Computed values

At the r²SCAN+rVV10 level, an α-In2Se3-type monolayer of AlGaSSe2 (Se-Al-S-Ga-Se from the bottom) (relaxed from a polar start, fourfold metal below and sixfold above) (remark: not checked against measurements; the polar form has no barrier to reversal; another form is lower than the polar one) shows a thickness d (outermost atomic plane to outermost atomic plane) of 6.06 Å, a height of the middle anion above the metals' mean of 0.318 Å, a 2D sheet polarization normal to the plane (positive toward the top) of -12.78 pC/m and an electrostatic potential difference (top vacuum minus bottom vacuum) of -1.443 V.